Simulation summary

Crystal & Space group & Case & Functional & net magnetic moment μ [μ_B/atom] \\
\hline
Co2 Fe1 Pt1 & No. 47 & (110) surface, 6.3 Å film & DFT-PBE & 1.67 \\
B2 CoFe & - & (110) surface, 10.0 Å film & revPBE & 2.29 \\
Fe1 Si1 & - & (101̄0) thin film, about 7 Å thick, with Pb for the outermost Si & vdW-DF-cx & 0.59 \\
fcc Ni & - & (311) surface, 9.5 Å film & DFT (LDA) & 0.65 \\
TiHf2NbO8 & Pmmm & - & revPBE & 0.05 \\
Ni5 Pt1 & No. 12 & (100) surface, 18.4 Å film & DFT-PBEsol & 0.62 \\
Fe1 Ni1 & No. 187 & (112̄0) surface, 7.4 Å film & DFT-PBE & 1.72 \\
Cd1 Fe4 Ge1 O8 & No. 216 & - & SCAN & 1.29 \\